Calculated properties

We ran BEEF-vdW on a neutral In vacancy (site 1 of 2) in In2Al4N5As [P3m1] (48-atom cell) (remark: doubtful: the moment doesn't fit the electron count, so bands are partly filled on this k-mesh) and found that its net spin moment of the cell is 1.243 μB and its largest spin moment on one atom is 0.299 μB.
We ran Hartree-Fock on a Fe-on-Hf substitution in HfO2 (hafnia) [P42/nmc, tetragonal] (6.25% Fe) and found that its net spin moment of the cell is 4 μB and its largest spin moment on one atom is 4.243 μB.
When a P-on-O substitution (site 1 of 5) in CoC14N2H18O5 [Pm, monoclinic] (1 in 5) is calculated with r2SCAN+rVV10, the net spin moment of the cell is 2 μB and the largest spin moment on one atom is 2.084 μB.
We ran GGA-PBEsol on a Ga-on-Sn substitution in O8SiSn6 [I-4m2, tetragonal] (1 in 12) (remark: doubtful: the moment doesn't fit the electron count, so bands are partly filled on this k-mesh) and found that its net spin moment of the cell is 0.889 μB and its largest spin moment on one atom is 0.118 μB.
We ran DFT-LDA on a Sc-on-Cu substitution (site 1 of 2) in kesterite-type copper zinc germanium sulfide (1 in 8) (remark: doubtful) and found that its net spin moment of the cell is 0.372 μB and its largest spin moment on one atom is 0.092 μB.
When the neutral P vacancy (next to 4 Ga) in AlGa3P3Sb [R3m, rhombohedral] (32-atom cell) is calculated with GGA-PBEsol (remark: doubtful: the moment doesn't fit the electron count, so bands are partly filled on this k-mesh), the net spin moment of the cell is 0.553 μB and the largest spin moment on one atom is 0.070 μB.
We ran TASK on a B-on-Fe substitution in rhombohedral bismuth ferrite [R3c, rhombohedral] (1 in 8) and found that its net spin moment of the cell is 5 μB and its largest spin moment on one atom is 4.136 μB.
We ran r2SCAN meta-GGA on a neutral Sn vacancy (next to 6 Ca and 3 Sr) in SrCaSn [P31m] (27-atom cell) and found that its net spin moment of the cell is 1.915 μB and its largest spin moment on one atom is 0.032 μB.
We ran r2SCAN meta-GGA on a Zn-on-Al substitution in Al4CoNi3 [Cmmm, orthorhombic] (4.17% Zn) (remark: doubtful) and found that its net spin moment of the cell is 8.272 μB.
We ran TM on a Ga-on-Ti substitution in monoclinic barium orthotitanate (1 in 4) and found that its net spin moment of the cell is 1 μB and its largest spin moment on one atom is 0.540 μB.
When Ni substituting for Li in LiNbO2 [P63/mmc] (1 in 8) is calculated with PBEsol+U, the net spin moment of the cell is 1 μB and the largest spin moment on one atom is 1.247 μB.
We ran PBEsol+SOC on a Mo-on-Al substitution in cubic double perovskite strontium aluminum niobate (1 in 4) and found that its net spin moment of the cell is 2.99 μB, its largest spin moment on one atom is 1.823 μB and its largest orbital moment on one atom, in size is 0.050 μB.